DFT results

TiW5AlCu (Pmm2) by SevenNet-0 (machine-learned potential) → energy of mixing from TiW5Al2 and TiW5Cu2 in the P-4m2 structure -47.36 meV/atom